DFT results

formula; symmetry; method; result
La2Ir3GaGe4; P-4m2; r2SCAN; "nearest neighbours (Ir–Ge) 2.44 Å; nearest neighbours (Ga–Ge) 2.59 Å; nearest neighbours (La–Ge) 3.29 Å"
SrAgAlF6; P-31c; r2SCAN; "nearest neighbours (Al–F) 1.82 Å; nearest neighbours (Ag–F) 2.42 Å; nearest neighbours (Sr–F) 2.45 Å"